Computed values

## MgNi$_2$Sb in Fm$\bar{3}$m, no. 225, germanium on the antimony site (Ge$_\text{Sb}$), site fraction 1/8
DFT (LDA) results
remark: doubtful: it includes the strain energy of another functional's geometry
substitutional energy: -0.24 eV

## manganese aluminum in Pmma, no. 51
DFT (PBEsol) results
formation energy: -0.22 eV atom⁻¹
experiment: MnAl (phase not stated): formation enthalpy -43.4 kJ/mol, or -0.225 eV/atom

## TaNb$_4$V$_2$N$_7$ in P$\bar{6}$m2, no. 187, carbon on the nitrogen site (C$_\text{N}$) (site 2 of 4), 3.57% C doping
DFT (r2SCAN) results
remark: doubtful: the moment doesn't fit the electron count, so bands are partly filled on this k-mesh
total spin magnetic moment of the cell: 0.523 μ_B
largest atomic spin magnetic moment: 0.025 μ_B

## CaRuBi$_2$O$_8$ in P2/m, no. 10, nitrogen on the oxygen site (N$_\text{O}$) (site 1 of 3), site fraction 1/16
hybrid DFT (HSE06) results
remark: doubtful: it includes the strain energy of another functional's geometry
substitutional energy: 4.70 eV